Simulation summary

In4SSe (C2/m), +2% biaxial strain in the (001) plane / vdW-DF-cx / atomic volume 27.2 Å^3/atom
Ta2WMoC4 (Pmm2) / hybrid DFT (HSE06) / theoretical bandgap energy 0.00 eV
Na2LiInCl6 (R3) / DFT (LDA) / atomic volume 23.1 Å^3/atom
ReRh2Al3 (P4/mmm) / hybrid DFT (HSE06) / DOS near EF (about ±0.4 eV) 0.420 states/eV per atom / ω_max(Γ) of the simulation cell 413.0 cm^-1
AlGaSe5 (I-4), at 2 GPa / r2SCAN+D3(BJ)-ATM / atomic volume 23.0 Å^3/atom
Zr6CdAg (Pm-3) / DFT-PBEsol / room-temperature resistivity 55.6 μΩ·cm
Ba3In2As3P (C2) / DFT-PBEsol / electron band mass 0.16 m_0
InAlB2N4 (Pm) / DFT-PBEsol / electron band mass 0.37 m_0
Rb2YScSe2S2 (P2/m) / vdW-DF2 / bulk modulus B 40 GPa
Ga3AlAs2Sb2 (R3m), -1% uniaxial strain along [1-100] / GAM (remark: without LO-TO splitting) / highest phonon wavenumber at q = 0 (without LO–TO splitting) 331 cm^-1
AlB2N3 (Cm), -2% uniaxial strain along [100] / rev-vdW-DF2 / minimum optical phonon frequency ω_min at the Γ point (imaginary modes negative) 149.1 cm^-1 / lattice thermal conductivity (κxx + κyy + κzz)/3 at 300 K 183.0 W/mK / κl,avg (300 K, no isotope scattering) 191.5 W/mK
SrCa3S4 (P4/mmm) / DFT (r2SCAN) (remark: without LO-TO splitting) / highest phonon wavenumber at q = 0 (without LO–TO splitting) 290 cm^-1